Simulation summary

* diamond cubic Si (Fd-3m), (111) surface: r2SCAN meta-GGA work function 4.7 eV; vs measured: work function 4.8 eV (single crystal, (111) face, cleaved surface, p-type 200 ohm cm)
* Li₂Lu₂Cu₂P₃(0001) slab (P3̄m1): r2SCAN meta-GGA work function 1.6 eV
* fcc nickel monohydride(311) slab, spin-unpolarized: r²SCAN+rVV10 work function 4.9 eV
* RbPd₂P₂(001) slab (I4/mmm): r2SCAN meta-GGA work function 1.0 eV
* AuIn₂(110) slab (Fm3̄m): DFT (PBE) work function 4.2 eV
* BaAuBi(100) slab (F4̄3m): r2SCAN meta-GGA work function 3.2 eV
* LiLu₂Os(110) slab (Fm3̄m): r2SCAN meta-GGA work function 3.6 eV
* B2 ScPt(111) slab (Pm3̄m): r2SCAN meta-GGA work function 3.5 eV
* L12 Zr₃Al(111) slab: DFT (PBE) work function 4.1 eV
* LiBaSrPt(100) slab (F4̄3m): r2SCAN meta-GGA work function 2.6 eV
* CaYGa₂(001) slab (Pmmn): DFT (PBE) work function 2.8 eV
* rock-salt lanthanum monoselenide(100) slab (Fm3̄m): r2SCAN meta-GGA work function 2.4 eV